Relaxed structures from a DFT study of these cases:
- C on O's site with added H near the interface of amorphous Al2O3 on amorphous InGaZnO4
- C on O's site near the interface of amorphous Al2O3 on amorphous InGaZnO4

They can include metastable forms and reference structures, such as a clean host or a free molecule. Learned potentials proposed many of the starting structures, and made any amorphous part.

A periodic cell (Al52CGa20HIn20O157Zn20, charge +3), relaxed in r2SCAN:
271
Lattice="11 0 0 0 11 0 0 0 25.6374" pbc="T T T"
O 7.567 9.361 0.186
O 0.638 10.124 0.215
In 2.558 3.876 0.392
In 9.549 9.786 0.5
Zn 3.513 0.549 0.72
O 5.837 7.053 0.672
Zn 6.459 10.72 0.839
Ga 5.672 5.117 1.005
O 5.72 2.971 1.055
In 3.771 7.504 1.109
O 3.83 5.338 1.236
O 1.585 7.86 1.171
O 9.091 3.934 1.295
In 0.318 6.268 1.355
Zn 10.788 3.07 1.518
O 0.003 1.164 1.602
O 2.907 2.178 1.638
O 3.539 9.793 1.603
O 9.244 6.63 1.808
Zn 1.636 9.692 1.917
O 0.882 4.463 2.268
O 8.895 10.493 2.437
H 7.568 7.458 2.463
O 5.879 0.184 2.572
Ga 5.97 2.066 2.582
C 8.645 7.332 2.641
O 6.43 5.043 2.711
Zn 8.125 4.105 2.952
Ga 10.357 0.382 3.139
O 4.521 7.631 3.186
Ga 2.882 2.054 3.45
O 7.623 2.09 3.371
O 0.474 9.812 3.486
O 1.002 6.785 3.603
In 4.363 9.797 3.593
O 9.141 7.911 3.654
O 4.688 2.579 3.842
Zn 4.976 4.691 3.929
O 2.945 0.327 4.01
Ga 1.357 4.87 3.99
In 7.519 10.779 4.141
Ga 10.949 8.149 4.217
Zn 2.999 7.098 4.297
O 1.704 3.003 4.461
O 3.187 5.187 4.517
O 9.145 4.197 4.611
O 10.214 1.316 4.688
In 6.213 7.301 4.72
O 6.09 9.383 4.703
Zn 1.693 10.327 5.038
Zn 8.433 2.381 5.129
O 2.935 8.824 5.127
O 6.022 4.144 5.544
Ga 5.452 2.4 5.614
Zn 10.969 3.038 5.627
O 8.792 10.145 5.743
O 6.732 1.097 5.804
O 0.781 4.971 5.825
In 7.965 5.333 5.888
O 10.836 8.275 6.004
O 4.864 6.756 6.252
In 2.679 4.045 6.373
O 3.905 2.24 6.572
Zn 0.264 6.507 6.822
O 0.985 10.734 6.783
In 9.951 0.482 6.929
O 9.394 2.517 6.891
In 3.842 8.326 7.014
In 8.803 8.442 6.97
Zn 2.537 0.955 7.208
O 1.26 2.63 7.203
O 9.325 6.399 7.306
O 4.219 10.407 7.33
Zn 5.537 5.402 7.524
In 6.376 10.862 7.629
O 1.814 7.547 7.669
O 7.361 4.529 7.776
O 6.936 8.806 7.82
Ga 0.87 9.155 7.818
O 3.891 4.447 8.006
O 8.359 0.363 8.374
O 5.973 1.899 8.501
In 7.98 2.626 8.508
Ga 4.296 2.71 8.574
O 10.176 8.979 8.576
In 0.261 3.125 8.951
Zn 8.459 5.588 8.997
O 3.228 1.188 9.104
O 4.175 8.343 9.126
O 10.854 1.052 9.208
Ga 3.865 10.241 9.242
O 1.944 9.744 9.3
O 5.883 6.112 9.375
O 9.43 3.887 9.582
Zn 2.268 7.592 9.656
In 6.261 8.186 9.719
O 5.637 10.467 9.883
Zn 1.513 0.48 10.024
O 1.743 3.914 10.086
O 8.311 7.117 10.208
Ga 10 7.94 10.165
In 9.303 0.209 10.368
O 4.543 3.382 10.402
O 0.483 6.927 10.41
Zn 5.981 1.371 10.525
Ga 4.706 5.257 10.477
O 7.886 1.796 10.574
O 3.189 6.365 10.835
Ga 2.893 2.952 11.255
O 9.727 9.395 11.293
O 2.074 1.359 11.603
In 9.116 3.035 11.708
In 1.246 5.344 11.665
O 3.373 9.341 11.812
Zn 7.509 6.379 11.991
Ga 4.209 7.505 12.018
O 5.891 8.469 11.972
O 5.418 5.924 12.118
O 5.142 1.246 12.245
O 10.064 1.029 12.281
O 10.942 3.687 12.275
Zn 4.997 10.337 12.324
O 8.097 4.654 12.454
O 2.834 4.151 12.615
Ga 0.814 1.217 12.914
Ga 9.785 8.967 13.093
O 8.29 7.804 13.241
Ga 2.255 9.117 13.286
O 0.512 8.267 13.391
Zn 4.345 4.853 13.493
O 3.201 7.355 13.518
Ga 5.949 2.003 13.673
O 7.825 2.182 13.702
O 0.594 5.592 13.675
Ga 6.671 8.47 13.798
O 1.435 10.74 13.832
O 5.881 3.8 14.037
Al 0.008 3.986 14.085
Al 7.712 4.096 14.083
O 6.235 10.224 14.056
O 0.668 2.326 14.347
O 9.506 10.047 14.549
Al 0.629 6.996 14.643
In 9.291 1.156 14.848
O 9.378 3.799 14.873
O 7.432 5.609 15.06
O 3.056 9.258 15.082
O 5.71 7.631 15.234
O 4.101 5.706 15.344
Al 3.603 7.531 15.324
O 5.325 1.466 15.368
O 10.176 7.279 15.579
Al 1.863 10.453 15.576
Al 6.17 10.944 15.671
O 3.02 3.381 15.755
O 1.942 6.787 15.758
Al 5.797 5.732 15.852
O 0.635 4.234 16.012
Al 2.419 5.044 16.04
Al 8.628 6.522 16.045
Al 9.795 9.024 16.006
Al 1.348 2.493 16.062
O 7.815 0.329 16.233
O 2.192 0.981 16.281
O 8.163 8.292 16.328
Al 4.572 2.785 16.368
O 0.422 9.69 16.373
O 10.486 1.885 16.568
Al 9.787 3.604 16.703
O 5.712 4.131 16.79
O 5.516 9.773 16.804
Al 6.499 8.246 16.934
O 8.053 2.831 17.245
O 8.933 5.184 17.201
O 3.945 7.683 17.263
O 6.657 6.411 17.385
Al 7.271 4.357 17.613
O 2.701 10.174 17.727
Al 7.882 1.173 17.787
O 2.484 5.206 17.81
Al 4.162 9.326 17.833
O 4.257 1.932 17.872
O 1.517 2.579 18.045
Al 2.606 1.043 18.114
Al 0.964 9.587 18.083
Al 2.718 6.873 18.287
O 10.306 3.541 18.539
Al 10.86 1.798 18.628
O 1.369 7.948 18.571
O 10.192 9.094 18.605
O 6.47 0.536 18.659
Al 1.167 4.299 18.653
O 6.766 8.516 18.712
O 9.286 0.841 18.8
O 0.834 0.214 18.853
O 0.142 5.736 19.018
Al 7.231 6.814 19.144
O 7.492 4.718 19.339
Al 9.466 5.053 19.29
Al 10.709 7.45 19.323
Al 5.069 1.495 19.399
O 8.957 6.832 19.39
O 4.566 9.342 19.62
Al 9.487 10.317 19.662
Al 6.395 9.969 19.778
O 3.361 0.863 19.858
O 3.517 6.726 19.871
O 1.98 4.21 20.287
O 5.986 6.386 20.343
O 5.94 2.796 20.373
O 0.442 1.938 20.477
O 8.003 10.145 20.52
Al 0.953 0.224 20.735
Al 6.142 4.62 20.712
Al 4.863 7.755 20.687
O 5.578 0.32 20.901
O 2.054 9.781 20.874
Al 3.75 10.44 20.925
Al 3.016 5.464 20.988
O 9.747 4.725 21.073
O 0.118 7.497 21.055
O 10.433 10.388 21.113
Al 1.375 3.018 21.442
O 6.218 8.738 21.461
O 4.428 4.566 21.616
Al 6.511 1.662 21.666
Al 0.167 5.786 21.841
Al 1.717 8.16 21.758
O 3.663 8.242 21.973
O 1.943 6.314 22.079
Al 7.665 9.457 22.097
O 8.221 2.083 22.167
Al 8.768 3.836 22.226
O 7.182 4.684 22.229
O 2.778 2.374 22.359
O 0.969 0.463 22.614
O 0.672 4.069 22.614
Al 4.173 3.318 22.845
O 3.872 10.848 22.764
Al 10.684 10.146 22.854
O 9.138 8.988 22.989
O 5.596 2.244 23.082
O 7.1 10.92 23.104
Al 2.511 0.858 23.255
O 0.874 8.846 23.298
O 10.342 6.05 23.4
Al 6.675 5.668 23.615
O 5.166 6.432 23.588
Al 4.202 7.844 23.586
Al 8.37 1.108 23.696
Al 5.37 10.684 23.69
O 9.298 3.767 23.941
Al 9.485 7.457 23.872
Al 0.03 4.334 24.209
O 7.765 7.004 24.16
O 5.448 9.008 24.234
O 9.875 0.288 24.293
O 4.066 3.388 24.609
O 2.956 8.023 24.781
O 2.252 0.87 24.948
O 7.52 1.893 25.031
Al 5.642 2.439 24.972
O 6.672 4.555 25.033
Al 1.217 8.479 25.036
Al 6.644 8.02 25.118
O 5.208 0.625 25.221
O 0.446 2.788 25.232
O 1.07 5.268 25.326
Ga 8.219 3.574 25.425
O 10.365 7.936 25.358
Al 0.544 0.984 25.457

A periodic cell (Al52CGa20HIn20O157Zn20, charge +5), relaxed in r2SCAN:
271
Lattice="11 0 0 0 11 0 0 0 25.6374" pbc="T T T"
In 2.446 3.849 0.318
O 7.455 9.258 0.283
O 0.398 10.018 0.313
Zn 3.395 0.588 0.692
In 9.422 9.37 0.796
Zn 6.364 10.694 0.793
O 5.898 7.065 0.944
O 5.672 3.019 1.142
Ga 5.543 4.963 1.101
In 10.85 6.13 1.055
In 3.542 7.397 1.056
O 9.203 4.37 1.217
O 3.739 5.305 1.176
O 1.352 7.712 1.299
O 3.451 9.812 1.526
O 10.868 1.224 1.59
O 2.852 2.213 1.622
Zn 10.813 3.125 1.553
Zn 1.573 9.678 1.899
O 9.245 7.291 2.146
O 0.749 4.663 2.303
O 5.98 0.185 2.601
Ga 6.056 2.084 2.649
O 9.011 10.318 2.63
H 1.435 7.219 2.792
Zn 8.209 4.266 2.947
O 6.356 5.159 2.868
In 6.324 7.268 3.042
O 4.234 7.628 3.023
O 7.778 2.323 3.15
Ga 10.435 0.401 3.177
Ga 2.979 2.068 3.431
C 9.296 7.512 3.419
In 4.355 9.811 3.465
O 0.621 9.879 3.593
O 1.304 6.982 3.76
O 4.759 2.542 3.901
Ga 1.537 4.894 3.943
O 3.029 0.331 3.981
O 8.27 7.328 4.12
In 7.557 10.567 4.137
Ga 10.927 8.264 4.276
O 6.166 8.998 4.321
O 1.819 3.064 4.393
O 10.295 1.438 4.643
Zn 5.227 4.786 4.584
O 9.044 4.422 4.669
O 3.32 5.247 4.712
Zn 3.163 7.136 4.651
Zn 8.099 2.522 5.086
Zn 1.991 10.283 5.176
O 3.392 8.874 5.28
Zn 10.673 3.29 5.546
O 6.805 0.911 5.593
O 8.935 10.062 5.648
Ga 5.349 2.055 5.67
O 6.378 3.637 5.667
O 0.761 4.952 5.683
O 5.952 6.359 5.97
O 10.999 8.239 6.059
In 7.89 5.26 6.18
In 2.563 3.897 6.381
In 5.309 8.412 6.378
In 10.066 0.586 6.632
O 3.781 2.091 6.586
O 9.195 2.557 6.746
O 1.027 10.658 6.788
Zn 0.265 6.365 6.864
O 4.881 10.464 6.92
In 9.053 8.447 7.006
O 1.026 2.618 7.228
O 9.349 6.362 7.29
Zn 2.204 1.054 7.503
O 7.117 8.737 7.638
O 1.737 7.255 7.677
In 6.802 10.91 7.651
O 3.969 4.367 7.83
Ga 1.047 8.983 7.811
Zn 5.588 5.413 7.866
O 7.427 4.662 8.137
O 8.744 0.361 8.309
O 6.122 1.871 8.37
O 4.549 8.244 8.384
Ga 4.415 2.649 8.502
In 8.057 2.678 8.543
O 10.352 8.906 8.646
Ga 4.133 10.166 8.621
O 3.426 1.048 9.031
Zn 3.009 7.269 9.041
O 2.358 9.595 9.029
In 0.402 2.858 9.233
Zn 8.958 5.554 9.204
O 0.354 0.812 9.571
O 9.559 3.681 9.641
O 5.581 6.145 9.634
O 5.774 10.344 9.642
In 6.306 8.161 9.683
O 1.929 3.857 10.048
O 8.167 7.192 10.175
Ga 9.947 7.902 10.189
O 4.66 3.298 10.302
O 10.79 6.316 10.266
In 9.555 0.187 10.37
Zn 2.063 10.947 10.401
Zn 6.068 1.18 10.487
O 7.964 1.632 10.539
Ga 4.554 5.155 10.822
O 3.074 6.541 10.777
Ga 3.058 2.843 11.213
O 9.775 9.354 11.307
In 1.199 5.309 11.502
O 2.204 1.343 11.722
In 9.06 2.95 11.782
O 3.134 9.536 11.806
O 5.691 8.611 11.949
Zn 7.418 6.359 11.953
Ga 4.097 7.587 12.006
O 5.147 1.259 12.177
O 10.951 3.631 12.208
O 3.179 4.349 12.258
O 5.359 6.056 12.29
O 10.046 1.019 12.428
O 8.038 4.632 12.402
Zn 4.792 10.403 12.437
Ga 0.83 1.264 12.937
Ga 9.69 8.921 13.095
O 8.144 7.828 13.182
O 0.439 8.232 13.316
Ga 2.132 9.159 13.332
O 3.137 7.46 13.526
O 0.757 5.536 13.58
Ga 5.914 2.003 13.653
O 7.792 2.191 13.689
Zn 4.325 4.918 13.653
Ga 6.529 8.496 13.751
O 1.295 10.752 13.903
O 5.846 3.792 14.014
Al 0.018 3.998 14.023
Al 7.664 4.126 14.062
O 6.112 10.255 14.07
O 0.825 2.44 14.307
Al 0.61 6.952 14.541
O 9.424 9.999 14.547
In 9.232 1.098 14.811
O 9.368 3.872 14.791
O 7.359 5.621 15.064
O 3.002 9.317 15.111
O 5.669 7.683 15.268
O 5.254 1.498 15.353
O 4.04 5.774 15.399
O 10.124 7.248 15.437
Al 3.527 7.591 15.352
Al 1.791 10.476 15.627
O 1.865 6.829 15.732
Al 6.082 10.972 15.685
O 2.988 3.455 15.774
Al 5.745 5.806 15.902
O 0.575 4.282 15.985
Al 8.602 6.516 15.993
Al 9.775 8.981 15.97
Al 1.332 2.537 16.052
Al 2.317 5.095 16.071
O 7.737 0.352 16.224
O 2.158 1.01 16.297
Al 4.531 2.822 16.374
O 8.174 8.265 16.378
O 0.358 9.675 16.406
O 10.448 1.919 16.483
Al 9.777 3.653 16.634
O 5.669 4.17 16.788
O 5.477 9.802 16.854
Al 6.501 8.293 16.958
O 8.034 2.869 17.213
O 8.904 5.214 17.175
O 3.851 7.711 17.287
O 6.587 6.456 17.419
Al 7.239 4.384 17.593
Al 7.837 1.217 17.765
O 2.321 5.268 17.84
O 2.633 10.174 17.761
O 4.205 1.961 17.877
Al 4.107 9.344 17.859
O 1.47 2.601 18.034
Al 2.549 1.061 18.119
Al 0.884 9.581 18.121
Al 2.665 6.901 18.341
O 10.305 3.616 18.5
Al 10.819 1.83 18.615
O 1.255 7.907 18.595
O 6.429 0.611 18.684
O 10.135 9.125 18.684
O 0.78 0.233 18.844
O 9.239 0.887 18.786
Al 1.162 4.276 18.775
O 6.751 8.559 18.751
Al 7.196 6.836 19.149
O 7.417 4.734 19.331
Al 9.398 5.017 19.34
O 8.943 6.8 19.337
Al 5.003 1.556 19.412
Al 10.633 7.493 19.415
O 0.18 5.676 19.535
O 4.532 9.371 19.659
Al 9.41 10.372 19.686
Al 6.344 10.039 19.768
O 3.297 0.902 19.873
O 3.525 6.733 19.883
O 2.165 4.101 20.286
O 0.426 1.98 20.436
O 5.825 2.858 20.437
O 5.99 6.444 20.409
O 7.924 10.193 20.558
Al 0.903 0.245 20.717
Al 6.096 4.673 20.746
Al 4.828 7.793 20.737
O 5.515 0.36 20.923
O 2.014 9.781 20.885
Al 3.697 10.492 20.937
Al 2.991 5.487 21.015
O 9.539 4.674 21.089
O 10.953 7.648 21.142
O 10.358 10.472 21.126
Al 1.416 2.979 21.43
Al 0.061 5.778 21.629
O 6.132 8.77 21.597
Al 6.441 1.698 21.689
O 4.415 4.699 21.787
Al 1.605 8.183 21.787
O 1.811 6.338 21.971
O 3.597 8.173 22.044
Al 7.596 9.518 22.142
O 8.132 2.094 22.201
Al 8.644 3.828 22.272
O 7.068 4.699 22.311
O 2.766 2.379 22.446
O 0.615 4.062 22.489
O 0.945 0.506 22.559
O 3.813 10.847 22.799
Al 4.155 3.334 22.888
Al 10.616 10.227 22.862
O 9.075 9.041 23.013
O 5.558 2.238 23.139
O 7.053 10.951 23.193
Al 2.44 0.845 23.296
O 10.282 6.025 23.269
O 0.792 8.909 23.345
Al 8.332 1.155 23.748
Al 6.615 5.69 23.691
Al 9.428 7.441 23.726
Al 4.117 7.979 23.677
Al 5.315 10.769 23.729
O 9.259 3.774 23.95
O 5.241 6.681 24.025
Al 10.996 4.359 24.072
O 9.883 0.405 24.235
O 7.745 6.996 24.19
O 5.311 9.134 24.407
O 4.058 3.429 24.652
O 2.796 8.009 24.833
O 2.054 0.749 24.972
Al 5.636 2.495 25.028
O 7.518 1.978 25.113
O 6.623 4.57 25.11
Al 6.481 7.932 25.11
Al 1.055 8.456 25.059
O 0.404 2.818 25.24
O 1.025 5.277 25.215
O 5.149 0.711 25.275
O 10.28 7.749 25.299
Al 0.322 0.953 25.433
Ga 8.238 3.667 25.462

A periodic cell (Al52CGa20HIn20O157Zn20, charge +5), relaxed in r2SCAN:
271
Lattice="11 0 0 0 11 0 0 0 25.6374" pbc="T T T"
In 9.413 9.698 0.305
O 0.471 10.111 0.262
In 2.433 3.876 0.35
O 7.448 9.243 0.355
Zn 3.399 0.634 0.724
Zn 6.123 10.521 0.815
O 5.907 7.065 0.944
In 3.535 7.408 1.039
O 5.682 3.024 1.149
Ga 5.55 4.979 1.098
O 1.415 7.825 1.15
O 9.142 4.244 1.243
O 3.751 5.324 1.161
In 0.048 6.25 1.214
Zn 10.764 3.146 1.537
O 3.488 9.859 1.527
O 10.931 1.238 1.626
O 2.849 2.241 1.645
Zn 1.588 9.649 1.9
O 9.237 6.952 2.209
H 8.51 0.603 2.269
O 0.813 4.588 2.265
O 8.88 10.715 2.502
O 5.944 0.14 2.627
Ga 6.009 2.047 2.639
Zn 8.168 4.222 2.928
O 6.347 5.168 2.867
In 6.314 7.297 3.048
O 4.244 7.666 2.994
O 7.756 2.204 3.147
Ga 10.576 0.417 3.236
C 9.289 7.402 3.395
Ga 2.902 2.082 3.459
O 0.518 9.794 3.531
In 4.29 9.836 3.512
O 1.27 6.859 3.705
O 4.712 2.473 3.885
O 2.862 0.317 3.958
Ga 1.476 4.961 3.955
O 8.221 7.467 4.087
Ga 10.983 8.062 4.216
In 7.465 10.56 4.245
O 1.78 3.111 4.427
O 6.082 9.02 4.401
Zn 5.195 4.848 4.546
Zn 3.04 7.16 4.503
O 9.049 4.37 4.628
O 10.334 1.417 4.697
O 3.322 5.263 4.737
Zn 8.143 2.506 5.086
Zn 1.869 10.193 5.151
O 3.321 8.862 5.267
O 6.389 3.672 5.546
Ga 5.343 2.131 5.645
Zn 10.761 3.243 5.568
O 8.914 10.111 5.641
O 6.755 0.942 5.672
O 0.726 4.972 5.736
O 5.936 6.385 5.955
O 10.95 8.27 6.011
In 7.888 5.275 6.083
In 2.575 4.013 6.401
In 5.19 8.396 6.434
O 3.802 2.193 6.587
In 10.055 0.577 6.728
O 9.222 2.542 6.767
O 1.023 10.682 6.796
Zn 0.217 6.418 6.856
In 9.002 8.48 6.974
O 4.757 10.438 6.995
O 1.075 2.685 7.221
Zn 2.264 1.107 7.345
O 9.274 6.397 7.259
O 7.057 8.752 7.649
O 1.72 7.303 7.651
In 6.679 10.923 7.692
Zn 5.578 5.445 7.767
Ga 1.019 9.012 7.815
O 3.954 4.429 7.911
O 7.372 4.58 7.988
O 8.633 0.338 8.317
O 6.069 1.896 8.461
In 8.051 2.655 8.54
O 4.476 8.203 8.483
Ga 4.367 2.689 8.551
O 10.315 8.93 8.616
Ga 4.055 10.121 8.722
O 3.366 1.089 8.987
Zn 8.661 5.585 9.108
Zn 2.861 7.221 9.111
O 2.26 9.639 9.107
In 0.347 3.032 9.164
O 0.165 0.961 9.382
O 9.489 3.819 9.624
O 5.846 6.122 9.555
In 6.335 8.181 9.702
O 5.719 10.343 9.695
Zn 1.861 0.218 10.143
O 1.9 3.9 10.072
O 8.273 7.178 10.189
Ga 10.049 7.889 10.187
O 0.175 6.525 10.307
In 9.504 0.177 10.355
O 4.609 3.352 10.38
Zn 6.054 1.215 10.5
O 7.956 1.673 10.53
Ga 4.744 5.202 10.683
O 3.247 6.435 10.764
Ga 2.982 2.922 11.28
O 9.8 9.355 11.294
O 2.162 1.339 11.645
In 1.23 5.32 11.617
In 9.079 2.954 11.769
O 3.304 9.368 11.845
Zn 7.518 6.377 11.996
Ga 4.169 7.552 12.03
O 5.833 8.518 11.951
O 5.165 1.224 12.191
O 10.97 3.581 12.241
O 10.057 0.983 12.339
O 5.408 5.969 12.257
O 8.077 4.63 12.432
Zn 4.877 10.35 12.415
O 2.913 4.225 12.538
Ga 0.822 1.232 12.897
Ga 9.753 8.96 13.093
O 8.238 7.818 13.229
Ga 2.193 9.098 13.304
O 0.474 8.235 13.368
O 3.165 7.345 13.527
Zn 4.317 4.887 13.598
O 0.573 5.548 13.627
Ga 5.931 1.986 13.652
O 7.809 2.168 13.669
Ga 6.61 8.471 13.78
O 1.379 10.728 13.832
O 5.856 3.777 14.029
Al 10.993 3.951 14.059
Al 7.675 4.098 14.076
O 6.162 10.221 14.074
O 0.659 2.303 14.36
Al 0.588 6.953 14.598
O 9.466 10.034 14.551
In 9.279 1.141 14.834
O 9.351 3.786 14.845
O 7.394 5.602 15.073
O 3.003 9.256 15.102
O 5.279 1.47 15.349
Al 3.54 7.532 15.342
O 5.685 7.643 15.258
O 4.059 5.72 15.405
O 10.138 7.266 15.532
Al 1.801 10.451 15.567
O 1.882 6.776 15.738
Al 6.121 10.953 15.682
O 2.982 3.396 15.768
Al 5.764 5.761 15.881
O 0.588 4.229 15.98
Al 8.603 6.523 16.031
Al 9.772 9.006 15.989
Al 1.325 2.489 16.073
Al 2.341 5.046 16.067
O 7.769 0.354 16.229
O 2.158 0.963 16.296
Al 4.543 2.794 16.36
O 8.151 8.286 16.357
O 0.38 9.68 16.391
O 10.456 1.893 16.588
Al 9.783 3.632 16.678
O 5.686 4.138 16.792
O 5.489 9.787 16.845
Al 6.485 8.262 16.945
O 8.926 5.204 17.199
O 8.049 2.864 17.252
O 3.878 7.686 17.283
O 6.619 6.425 17.408
Al 7.247 4.379 17.606
Al 7.858 1.208 17.773
O 2.338 5.237 17.837
O 2.658 10.158 17.793
O 4.218 1.935 17.863
Al 4.124 9.321 17.853
O 1.494 2.577 18.047
Al 2.566 1.035 18.119
Al 0.909 9.577 18.102
Al 2.676 6.878 18.326
O 10.329 3.608 18.527
Al 10.825 1.808 18.603
O 1.276 7.901 18.582
O 6.441 0.598 18.676
O 6.744 8.534 18.739
O 10.145 9.112 18.652
O 9.236 0.869 18.82
Al 1.175 4.257 18.778
O 0.785 0.216 18.855
Al 7.21 6.821 19.148
O 7.431 4.732 19.343
Al 9.416 5.02 19.338
O 8.955 6.802 19.338
Al 5.011 1.547 19.4
Al 10.655 7.485 19.399
O 0.197 5.678 19.524
O 4.558 9.358 19.663
Al 6.359 10.04 19.73
Al 9.415 10.337 19.678
O 3.326 0.891 19.871
O 3.534 6.719 19.874
O 2.164 4.096 20.294
O 5.831 2.851 20.423
O 5.995 6.432 20.4
O 0.431 1.967 20.452
O 7.929 10.113 20.548
Al 0.897 0.241 20.723
Al 6.102 4.665 20.743
Al 4.841 7.781 20.732
O 5.547 0.341 20.921
O 2.02 9.799 20.903
Al 3.712 10.479 20.931
Al 3.001 5.479 21.012
O 9.56 4.685 21.092
O 10.973 7.654 21.128
O 10.355 10.453 21.124
Al 1.407 2.986 21.44
Al 0.075 5.784 21.63
Al 6.442 1.701 21.676
O 6.125 8.714 21.674
O 4.422 4.685 21.789
Al 1.631 8.174 21.778
O 1.823 6.333 21.966
O 3.602 8.177 22.02
O 8.138 2.097 22.192
Al 7.59 9.491 22.151
Al 8.66 3.833 22.267
O 7.077 4.692 22.304
O 2.765 2.36 22.423
O 0.625 4.068 22.515
O 0.906 0.497 22.607
Al 10.63 10.181 22.84
O 3.819 10.832 22.791
Al 4.144 3.321 22.893
O 5.545 2.208 23.133
O 9.077 9.039 23.058
O 7.067 10.944 23.185
Al 2.443 0.835 23.278
O 10.306 6.034 23.273
O 0.81 8.893 23.327
Al 4.177 8.026 23.642
Al 8.303 1.169 23.738
Al 6.626 5.689 23.68
Al 5.326 10.806 23.72
Al 9.451 7.423 23.772
O 9.26 3.784 23.946
O 5.28 6.717 24.009
Al 10.992 4.398 24.095
O 7.77 6.978 24.205
O 9.81 0.338 24.328
O 5.359 9.171 24.434
O 4.047 3.426 24.654
O 2.862 8.056 24.782
O 2.124 0.827 24.962
Al 5.628 2.502 25.035
Al 1.111 8.475 25.039
O 7.5 1.983 25.092
O 6.601 4.564 25.092
Al 6.502 7.91 25.113
O 0.401 2.829 25.235
O 5.138 0.722 25.276
O 1.007 5.311 25.253
O 10.285 7.839 25.311
Ga 8.22 3.664 25.448
Al 0.426 1.006 25.471
